Calculated properties

compound & symmetry & case & method & remark & result & experiment \\
\hline
monoclinic ordered Sr$_{0.5}$Ca$_{1.5}$AuO$_{2}$Cl & #6 & - & GGA-PBEsol & doubtful & effective mass of electrons 0.55 m_0 & - \\
orthorhombic strontium scandate & #63 & substitutional lutetium on the scandium site, 1 out of 12 & r²SCAN & - & substitution energy 0.16 eV & - \\
BaSi4O9 & P-6c2 & Rh substituting for Si (4-fold site), 1 in 8 & r2SCAN+D3(BJ)-ATM & - & substitution energy 8.67 eV & - \\
trigonal CrWCN & #156 & (11-20) facet, film thickness 5.6 Å & GGA-PBEsol & - & DOS within ~0.2 eV of E$_{F}$ 0.555 states/eV per atom & - \\
D024 TiPt3 & P63/mmc & Cd substituting for Ti (site 2 of 2), 1 in 8 & PET-OMat-S (machine-learned potential) & - & substitution energy 2.38 eV & - \\
La3Cu4P4O2 & I4/mmm & (101) surface, 11.8 Å film & GGA-PBEsol & - & workfunction 4.22 eV & - \\
orthorhombic VWRhPt & #47 & substitutional nickel on the platinum site, 1 out of 8 & HSE & - & DOS within ~0.4 eV of E$_{F}$ 0.421 states/eV per atom & - \\
tetragonal ZrNbMn$_{2}$ & #123 & - & OFR2 & - & magnetic moment 0.09 μB per atom & - \\
rhombohedral Zn$_{7}$SeTe$_{6}$ & #160 & substitutional antimony on the tellurium site (site 4 of 6), 1 out of 18 & N12 & doubtful: the moment doesn't fit the electron count, so bands are partly filled on this k-mesh & net spin magnetisation per cell 0.536 Bohr magnetons; maximum site-projected spin moment 0.064 Bohr magnetons & - \\
MnFe3CoPd2Ni & C2/m & - & GGA-PBEsol & - & atomic volume 12.2 Å^3/atom & - \\
monoclinic CdSnAsSb & #9 & (010) facet, film thickness 4.5 Å & HSEsol & - & computed electronic band gap 1.37 eV & - \\
PtGe2 & Fm-3m & (111) surface, 10.4 Å film & HSE & doubtful: it includes the strain energy of another functional's geometry & surface energy γ 0.67 J/m2 & - \\
Ca4BiSb3Se8F4 & I4mm & - & rev-vdW-DF2 & - & mixing enthalpy with respect to P4/nmm CaBiSe$_{2}$F and P4/nmm CaSbSe$_{2}$F 2.118 meV/atom & - \\
rhombohedral In$_{5}$NP$_{2}$Sb$_{2}$ & #160 & - & PET-OMat-S (machine-learned potential) & - & formation enthalpy 0.06 eV per atom & - \\
Li2UBr6 & C2/m & - & r2SCAN+SOC & - & magnetic moment 0.21 μB per atom & - \\
trigonal Co$_{4}$PdNi & #156 & (11-20) facet, film thickness 5.1 Å & HSE & doubtful: the run may have ended in a false, metastable or unconverged electronic or spin state & workfunction 4.39 eV & - \\
tetragonal Ba$_{2}$CrO$_{3}$F & #129 & - & HSE & - & formation enthalpy -2.87 eV per atom & - \\
tetragonal Sr$_{3}$ScIn$_{12}$ & #123 & - & r²SCAN & - & DOS within ~0.4 eV of E$_{F}$ 0.464 states/eV per atom & - \\
Ir2ZnAl & Fm-3m & (110) surface, 8.5 Å film & optB88-vdW & doubtful: it includes the strain energy of another functional's geometry & surface energy γ 2.31 J/m2 & - \\
triclinic K$_{2}$Li$_{2}$TiS$_{4}$ & #1 & - & mBEEF & doubtful: it includes the strain energy of another functional's geometry & formation enthalpy -1.46 eV per atom & - \\
Co2IrPdSi2 & P-4m2 & - & HSE & - & computed electronic band gap 0.00 eV & - \\
orthorhombic BeZnS$_{2}$ & #31 & - & GGA-PBEsol & - & ε(0) 8.3 & - \\
trigonal Ti$_{2}$Mn$_{4}$Al$_{3}$ & #164 & - & BEEF-vdW & - & DOS within ~0.4 eV of E$_{F}$ 0.701 states/eV per atom; spin polarization P close to the Fermi level -57.78 %; maximum site-projected spin moment 1.533 Bohr magnetons & - \\
beta-TaNO & - & substitutional zinc on the tantalum site, 1 out of 8 & r2SCAN+D3(BJ) & doubtful & computed width of the largest electronic gap close to E$_{F}$ 0.777 eV & undoped TaNO (P21/c): band gap 2.5 eV \\
monoclinic Au$_{3}$Ag$_{7}$ & #12 & (100) facet, film thickness 7.9 Å & HSE & - & computed electronic band gap 0.00 eV & - \\
monoclinic Pb$_{6}$S$_{2}$Te$_{3}$Se & #5 & - & GW (G0W0@r2SCAN) & - & computed electronic band gap 0.85 eV & - \\
orthorhombic CoPd & #51 & - & RPA@PBEsol & doubtful: it includes the strain energy of another functional's geometry & mixing energy relative to Co and Pd in the P63/mmc structure -60.81 meV/atom & - \\
tetragonal Mg$_{3}$HfPd$_{4}$ & #139 & neutral missing hafnium atom, cell size N$_{atoms}$ = 32 & r²SCAN & - & DOS within ~0.4 eV of E$_{F}$ 0.462 states/eV per atom & - \\
Nb3S4 & P63/m & Te substituting for S (6-fold site), 1 in 16 & BEEF-vdW & doubtful: it includes the strain energy of another functional's geometry & substitution energy 2.50 eV & - \\
orthorhombic Ca$_{3}$FeN$_{3}$ & #63 & (001) facet, film thickness 9.9 Å & r²SCAN & doubtful: the gap is so narrow that the bands may be crossed or inverted & computed electronic band gap 0.13 eV & - \\
orthorhombic TaW$_{3}$Mo$_{4}$ & #71 & (010) facet, film thickness 11.2 Å & EAM (force field) & - & surface energy γ 2.33 J/m2 & - \\
rhombohedral indium sesquitelluride & #167 & (0001) facet, film thickness 10.0 Å & r2SCAN+D3(BJ) & - & computed electronic band gap 0.41 eV & bulk In2Te3 (F-43m): band gap 1.0 eV (298 K) \\